Computed values

Pb2HfSnO6 in P4/mmm, at 16 GPa by GGA-PBEsol => cell length a 3.997 Å, unit-cell parameter c 7.932 Å, ρ_calc 10.58 g/cm³, nearest-neighbor distance averaged over all atoms 2.151 Å, minimum first-shell distance around Hf 1.996 Å, longest Hf bond length in the first coordination shell 1.998 Å
MgGe2Sn3O6 in P4mm by rev-vdW-DF2 => cell length a 3.791 Å, unit-cell parameter c 13.99 Å, ρ_calc 5.135 g/cm³, nearest-neighbor distance averaged over all atoms 2.124 Å
Hf2WMoN4 in C2/m, at 3 GPa by r²SCAN => cell length a 12.64 Å, b lattice parameter 2.931 Å, unit-cell parameter c 5.079 Å, ρ_calc 13.35 g/cm³, nearest-neighbor distance averaged over all atoms 2.211 Å, minimum first-shell distance around Hf 2.238 Å
HfTiN2 in P4/mmm, -1% biaxial strain in the (001) plane by GGA-PBEsol => cell length a 3.065 Å, unit-cell parameter c 4.380 Å, ρ_calc 10.27 g/cm³, nearest-neighbor distance averaged over all atoms 2.167 Å, minimum first-shell distance around Hf 2.167 Å, longest Hf bond length in the first coordination shell 2.190 Å